Relaxed structures from a DFT study of atomic Cl adsorbed on Ni/Si-terminated NiSi(111) precovered with 1.7 CH2CHCH2 per nm²

They can include metastable forms and reference structures, such as a clean host or a free molecule. Learned potentials proposed many of the starting structures, and made any amorphous part.

A slab (C6ClH10Ni42Si48), relaxed in rev-vdW-DF2 with the first 51 atoms held:
107
Lattice="12.2077 0 0 -3.6401 9.4845 0 0 0 25" pbc="T T F"
Si 10.925 0.632 6
Si 5.643 3.794 6
Si 0.36 6.955 6
Ni 10.224 2.833 6.214
Ni 4.942 5.995 6.214
Ni -0.341 9.156 6.214
Si 5.426 0.475 6.349
Si 0.144 3.637 6.349
Si 7.069 6.798 6.349
Si 1.746 1.488 6.425
Si 8.671 4.65 6.425
Si 3.389 7.811 6.425
Ni 3.874 2.291 6.56
Ni -1.409 5.453 6.56
Ni 5.516 8.614 6.56
Si 8.455 1.331 6.774
Si 3.172 4.492 6.774
Si -2.11 7.654 6.774
Ni 6.365 2.25 7.511
Ni 1.083 5.412 7.511
Ni 8.008 8.573 7.511
Ni -0.119 1.743 7.78
Ni 6.806 4.905 7.78
Ni 1.523 8.066 7.78
Si 9.998 2.662 8.517
Si 4.716 5.824 8.517
Si -0.567 8.985 8.517
Ni 2.372 1.702 8.731
Ni 9.297 4.863 8.731
Ni 4.015 8.025 8.731
Si 6.102 0.357 8.942
Si 4.499 2.505 8.866
Si 0.82 3.518 8.942
Si -0.783 5.667 8.866
Si 7.745 6.68 8.942
Si 6.142 8.828 8.866
Ni 8.229 1.16 9.077
Ni 2.947 4.321 9.077
Ni -2.336 7.483 9.077
Si 0.603 0.2 9.291
Si 7.528 3.361 9.291
Si 2.246 6.522 9.291
Ni 10.721 1.119 10.028
Ni 5.438 4.28 10.028
Ni 0.156 7.441 10.028
Ni 4.236 0.612 10.296
Ni -1.046 3.773 10.296
Ni 5.879 6.934 10.296
Si 2.147 1.531 11.033
Si 9.072 4.692 11.033
Si 3.789 7.854 11.033
Ni 1.441 3.741 11.232
Ni 6.705 0.577 11.275
Ni 8.373 6.906 11.27
Si 8.85 1.328 11.436
Si 5.189 2.386 11.445
Si 3.569 4.5 11.426
Si -1.682 7.67 11.439
Si 6.818 8.708 11.43
Si -0.084 5.536 11.492
Ni 0.403 0.004 11.584
Ni 7.348 3.176 11.571
Ni 2.046 6.338 11.593
Si -0.266 2.232 11.728
Si 6.636 5.397 11.711
Si 1.319 8.551 11.756
Ni 9.782 3.078 12.578
Ni 4.448 6.251 12.587
Ni -0.797 9.466 12.602
Ni 3.314 2.618 12.824
Ni -1.985 5.734 12.834
Ni 4.936 8.904 12.822
Ni 5.89 2.497 13.637
Si 1.287 3.453 13.647
Ni 7.402 8.731 13.637
Si 6.547 0.213 13.653
Ni 0.513 5.687 13.721
Si 8.165 6.515 13.651
Ni 6.39 5.033 13.835
Ni -0.407 1.789 13.859
Ni 1.063 8.257 13.915
Si 9.64 1.072 14.035
Si 8.004 3.539 14.024
Si 2.649 6.7 14.032
Si -1.064 7.498 14.015
Si -2.7 9.441 13.976
Si 4.321 4.216 14.101
Si 4.214 1.034 14.232
Si -1.093 4.057 14.238
Si 5.737 7.245 14.256
C 9.032 1.663 15.774
C 8.864 3.191 15.754
C 3.694 4.827 15.821
C 3.508 6.351 15.769
C 10.19 3.952 15.922
C 4.819 7.138 15.942
H 8.077 1.173 16.022
H 2.748 4.323 16.072
H 10.002 4.995 16.228
Cl 3.712 1.087 16.288
H 4.605 8.174 16.253
H 9.783 1.348 16.522
H 8.148 3.513 16.532
H 2.776 6.678 16.529
H 4.442 4.533 16.579
H 10.819 3.484 16.699
H 5.455 6.682 16.721

A slab (C6ClH10Ni42Si48), relaxed in rev-vdW-DF2 with the first 51 atoms held:
107
Lattice="12.2077 0 0 -3.6401 9.4845 0 0 0 25" pbc="T T F"
Si 10.925 0.632 6
Si 5.643 3.794 6
Si 0.36 6.955 6
Ni 10.224 2.833 6.214
Ni 4.942 5.995 6.214
Ni -0.341 9.156 6.214
Si 5.426 0.475 6.349
Si 0.144 3.637 6.349
Si 7.069 6.798 6.349
Si 1.746 1.488 6.425
Si 8.671 4.65 6.425
Si 3.389 7.811 6.425
Ni 3.874 2.291 6.56
Ni -1.409 5.453 6.56
Ni 5.516 8.614 6.56
Si 8.455 1.331 6.774
Si 3.172 4.492 6.774
Si -2.11 7.654 6.774
Ni 6.365 2.25 7.511
Ni 1.083 5.412 7.511
Ni 8.008 8.573 7.511
Ni -0.119 1.743 7.78
Ni 6.806 4.905 7.78
Ni 1.523 8.066 7.78
Si 9.998 2.662 8.517
Si 4.716 5.824 8.517
Si -0.567 8.985 8.517
Ni 2.372 1.702 8.731
Ni 9.297 4.863 8.731
Ni 4.015 8.025 8.731
Si 6.102 0.357 8.942
Si 4.499 2.505 8.866
Si 0.82 3.518 8.942
Si -0.783 5.667 8.866
Si 7.745 6.68 8.942
Si 6.142 8.828 8.866
Ni 8.229 1.16 9.077
Ni 2.947 4.321 9.077
Ni -2.336 7.483 9.077
Si 0.603 0.2 9.291
Si 7.528 3.361 9.291
Si 2.246 6.522 9.291
Ni 10.721 1.119 10.028
Ni 5.438 4.28 10.028
Ni 0.156 7.441 10.028
Ni 4.236 0.612 10.296
Ni -1.046 3.773 10.296
Ni 5.879 6.934 10.296
Si 2.147 1.531 11.033
Si 9.072 4.692 11.033
Si 3.789 7.854 11.033
Ni 1.442 3.723 11.242
Ni 8.373 6.916 11.181
Ni 6.731 0.598 11.298
Si 8.881 1.351 11.435
Si 5.182 2.393 11.385
Si 3.569 4.505 11.434
Si -1.713 7.657 11.419
Si -0.092 5.529 11.481
Si 6.844 8.7 11.484
Ni 0.402 0.017 11.597
Ni 7.33 3.202 11.625
Ni 2.053 6.343 11.567
Si 6.661 5.415 11.734
Si 1.35 8.558 11.715
Si -0.337 2.236 11.779
Ni 9.752 3.143 12.583
Ni 4.494 6.249 12.579
Ni -0.836 9.408 12.587
Ni 3.323 2.571 12.807
Ni -1.978 5.773 12.843
Ni 4.957 8.885 12.826
Ni 5.761 2.342 13.578
Si 1.306 3.376 13.631
Si 8.252 6.741 13.551
Si 6.524 0.131 13.658
Ni 0.612 5.655 13.691
Ni 7.44 8.889 13.734
Ni 1.113 8.158 13.839
Ni 6.645 4.919 13.854
Si 1.016 0.405 14.041
Si 9.534 1.148 14.043
Ni -0.573 1.963 13.96
Si 4.44 4.228 13.987
Si 7.865 2.857 14.073
Si 2.733 6.66 14.055
Si -0.975 7.391 14.101
Si -1.028 4.164 14.182
Si 5.848 7.206 14.219
Si 4.102 0.893 14.252
C 3.856 4.776 15.747
C 1.869 0.039 15.777
C 3.643 6.299 15.763
C -1.605 7.997 15.823
C 3.191 0.808 15.942
Cl 7.821 4.162 15.904
C 4.957 7.082 15.917
H 2.921 4.25 16
H -2.559 7.506 16.068
H 4.758 8.12 16.233
H 2.993 1.848 16.251
H 1.145 0.374 16.541
H 4.63 4.467 16.474
H 2.94 6.586 16.566
H -0.86 7.692 16.58
H 3.826 0.346 16.718
H 5.607 6.615 16.679

A slab (C6H10Ni42Si48), relaxed in rev-vdW-DF2 with the first 51 atoms held:
106
Lattice="12.2077 0 0 -3.6401 9.4845 0 0 0 25" pbc="T T F"
Si 10.925 0.632 6
Si 5.643 3.794 6
Si 0.36 6.955 6
Ni 10.224 2.833 6.214
Ni 4.942 5.995 6.214
Ni -0.341 9.156 6.214
Si 5.426 0.475 6.349
Si 0.144 3.637 6.349
Si 7.069 6.798 6.349
Si 1.746 1.488 6.425
Si 8.671 4.65 6.425
Si 3.389 7.811 6.425
Ni 3.874 2.291 6.56
Ni -1.409 5.453 6.56
Ni 5.516 8.614 6.56
Si 8.455 1.331 6.774
Si 3.172 4.492 6.774
Si -2.11 7.654 6.774
Ni 6.365 2.25 7.511
Ni 1.083 5.412 7.511
Ni 8.008 8.573 7.511
Ni -0.119 1.743 7.78
Ni 6.806 4.905 7.78
Ni 1.523 8.066 7.78
Si 9.998 2.662 8.517
Si 4.716 5.824 8.517
Si -0.567 8.985 8.517
Ni 2.372 1.702 8.731
Ni 9.297 4.863 8.731
Ni 4.015 8.025 8.731
Si 6.102 0.357 8.942
Si 4.499 2.505 8.866
Si 0.82 3.518 8.942
Si -0.783 5.667 8.866
Si 7.745 6.68 8.942
Si 6.142 8.828 8.866
Ni 8.229 1.16 9.077
Ni 2.947 4.321 9.077
Ni -2.336 7.483 9.077
Si 0.603 0.2 9.291
Si 7.528 3.361 9.291
Si 2.246 6.522 9.291
Ni 10.721 1.119 10.028
Ni 5.438 4.28 10.028
Ni 0.156 7.441 10.028
Ni 4.236 0.612 10.296
Ni -1.046 3.773 10.296
Ni 5.879 6.934 10.296
Si 2.147 1.531 11.033
Si 9.072 4.692 11.033
Si 3.789 7.854 11.033
Ni 6.724 0.561 11.232
Ni 1.44 3.742 11.229
Ni 8.372 6.903 11.265
Si 8.854 1.338 11.429
Si 3.569 4.5 11.425
Si -1.687 7.666 11.426
Si 6.817 8.707 11.427
Si 5.191 2.369 11.48
Si -0.084 5.535 11.497
Ni 0.398 0.004 11.578
Ni 7.343 3.177 11.573
Ni 2.044 6.343 11.595
Si -0.266 2.235 11.729
Si 6.634 5.397 11.713
Si 1.314 8.558 11.777
Ni 9.78 3.085 12.583
Ni 4.439 6.257 12.595
Ni -0.797 9.467 12.551
Ni -1.986 5.746 12.838
Ni 4.942 8.916 12.819
Ni 3.31 2.622 12.856
Si 6.572 0.238 13.624
Si 1.28 3.483 13.642
Si 8.162 6.525 13.648
Ni 7.401 8.743 13.636
Ni 5.883 2.524 13.686
Ni 0.507 5.714 13.731
Ni 6.388 5.046 13.84
Ni -0.396 1.798 13.863
Si 9.644 1.091 14.032
Si 8.005 3.553 14.032
Si 2.642 6.73 14.046
Si -1.067 7.522 14.022
Ni 1.055 8.29 13.956
Si -2.696 9.437 13.959
Si 4.308 4.253 14.102
Si 4.258 1.009 14.198
Si -1.095 4.068 14.239
Si 5.739 7.257 14.254
C 9.036 1.676 15.775
C 8.868 3.204 15.761
C 3.688 4.859 15.829
C 3.51 6.384 15.78
C 10.195 3.964 15.926
C 4.825 7.164 15.943
H 8.081 1.186 16.021
H 2.738 4.363 16.079
H 10.007 5.007 16.231
H 4.618 8.203 16.249
H 9.787 1.356 16.521
H 8.156 3.524 16.542
H 2.784 6.716 16.544
H 4.438 4.561 16.583
H 10.825 3.497 16.703
H 5.464 6.71 16.722
